Within HISS, the (100) tetragonal TaCo4Ga3 surface (space group I4/mmm, no. 139) (4.1 Å film) is found to have a density of states within about 0.2 eV of the Fermi level of 0.216 states/eV per atom, a spin polarisation near the Fermi level of 57.72 % and a largest spin moment on one atom of 1.766 μB.
A silicon atom occupying an aluminum lattice site (Si_Al) in tetragonal MgLa2Al (space group P4/mmm, no. 123) (1 in 8) was studied in r²SCAN, where its lattice constant a equals 3.842 Å, its lattice constant c equals 7.991 Å, its mean distance from the doped site to its 8 nearest neighbours equals 3.195 Å and its change in volume per atom equals -0.533 %.
Within vdW-DF-C09, the (100) orthorhombic MoRuAl4 surface (space group Cmmm, no. 65) (4.5 Å film) is found to have a density of states within about 0.2 eV of the Fermi level of 0.932 states/eV per atom.
Within DFT-LDA, a neutral Ga vacancy in Pb3Ga3Ge2SbO14 (space group P321) (46-atom cell) is found to have a net spin moment of the cell of 1 μB and a largest spin moment on one atom of 0.203 μB.
Within PET-OMAD-S (machine-learned potential), rhombohedral Mg2YPd4Al (space group R-3m, no. 166) is found to have a shear modulus (Hill average) of 29.77 GPa, a Young's modulus (Hill average) of 81.31 GPa, an elastic constant C11 of 165.1 GPa, an elastic constant C12 of 81.56 GPa, an elastic constant C13 of 78.11 GPa and an elastic constant C33 of 118.0 GPa.
Sb substituting for Te (site 5 of 5) in MgHg4Te5 (space group Cm) (1 in 15) was studied in HSE (remark: doubtful: it includes the strain energy of another functional's geometry), where its substitution energy equals 1.59 eV.
Within GGA-PBEsol, the (11-20) trigonal Zr3NbAl2C2 surface (space group P3m1, no. 156) (4.8 Å film) is found to have a surface energy of 2.32 J/m2.
Within PET-OMat-S (machine-learned potential), monoclinic La2PdNiCu (space group P21/m, no. 11) is found to have a volume of 21.8 Å³/atom.